Computed values

gaseous SnMe3(OAc), name: (acetato)trimethyltin
functional: binary-encounter-Bethe (BEB) theory on Hartree-Fock orbitals with an ωB97M-V threshold
remark: not checked against measurements
total electron-impact ionization cross section at 10 eV: 0.0246 Å²

gaseous CuH(acac), name: (acetylacetonato)hydridocopper
functional: binary-encounter-Bethe (BEB) theory on G0W0 levels//ωB97X-D3(BJ)
remark: not checked against measurements
total electron-impact ionization cross section at 10 eV: 0.160 Å²
total electron-impact ionization cross section at 12 eV: 0.750 Å²
total electron-impact ionization cross section at 15 eV: 2.15 Å²
total electron-impact ionization cross section at 20 eV: 5.63 Å²
total electron-impact ionization cross section at 30 eV: 11.1 Å²
total electron-impact ionization cross section at 50 eV: 16.4 Å²

gaseous PbH3, name: lead trihydride
functional: binary-encounter-Bethe (BEB) theory on G0W0 levels//ωB97X-D3(BJ)
remark: not checked against measurements; too low, as an outer core shell is left out
total electron-impact ionization cross section at 10 eV: 0.282 Å²
total electron-impact ionization cross section at 12 eV: 0.777 Å²
total electron-impact ionization cross section at 15 eV: 2.04 Å²
total electron-impact ionization cross section at 20 eV: 3.66 Å²
total electron-impact ionization cross section at 30 eV: 5.43 Å²
total electron-impact ionization cross section at 50 eV: 6.16 Å²

gaseous TiHCl2, name: dichlorohydridotitanium
functional: binary-encounter-Bethe (BEB) theory on G0W0 levels//ωB97X-D3(BJ)
remark: not checked against measurements
total electron-impact ionization cross section at 10 eV: 0.0175 Å²
total electron-impact ionization cross section at 12 eV: 0.141 Å²
total electron-impact ionization cross section at 15 eV: 1.69 Å²
total electron-impact ionization cross section at 20 eV: 4.44 Å²
total electron-impact ionization cross section at 30 eV: 7.84 Å²
total electron-impact ionization cross section at 50 eV: 10.4 Å²

gaseous GeI3, name: triiodogermyl radical
functional: binary-encounter-Bethe (BEB) theory on G0W0 levels//ωB97X-D3(BJ)
remark: not checked against measurements
total electron-impact ionization cross section at 10 eV: 0.320 Å²
total electron-impact ionization cross section at 12 eV: 2.64 Å²
total electron-impact ionization cross section at 15 eV: 6.90 Å²
total electron-impact ionization cross section at 20 eV: 12.2 Å²
total electron-impact ionization cross section at 30 eV: 17.9 Å²
total electron-impact ionization cross section at 50 eV: 20.6 Å²

gaseous CHFCl, name: chlorofluoromethyl radical
functional: binary-encounter-Bethe (BEB) theory on G0W0 levels//ωB97X-D3(BJ)
remark: not checked against measurements
total electron-impact ionization cross section at 10 eV: 0.0361 Å²
total electron-impact ionization cross section at 12 eV: 0.161 Å²
total electron-impact ionization cross section at 15 eV: 0.651 Å²
total electron-impact ionization cross section at 20 eV: 1.86 Å²
total electron-impact ionization cross section at 30 eV: 3.93 Å²
total electron-impact ionization cross section at 50 eV: 5.89 Å²

gaseous In(O2CH)2, name: bis(formato)indium
functional: binary-encounter-Bethe (BEB) theory on G0W0 levels//ωB97X-D3(BJ)
remark: not checked against measurements
total electron-impact ionization cross section at 10 eV: 0.0967 Å²
total electron-impact ionization cross section at 12 eV: 0.345 Å²
total electron-impact ionization cross section at 15 eV: 1.49 Å²
total electron-impact ionization cross section at 20 eV: 3.95 Å²
total electron-impact ionization cross section at 30 eV: 8.11 Å²
total electron-impact ionization cross section at 50 eV: 12.4 Å²

gaseous PH(tBu), name: (tert-butyl)hydridophosphorus
functional: binary-encounter-Bethe (BEB) theory on G0W0 levels//ωB97X-D3(BJ)
remark: not checked against measurements
total electron-impact ionization cross section at 10 eV: 0.184 Å²
total electron-impact ionization cross section at 12 eV: 0.799 Å²
total electron-impact ionization cross section at 15 eV: 2.56 Å²
total electron-impact ionization cross section at 20 eV: 6.31 Å²
total electron-impact ionization cross section at 30 eV: 11.6 Å²
total electron-impact ionization cross section at 50 eV: 15.5 Å²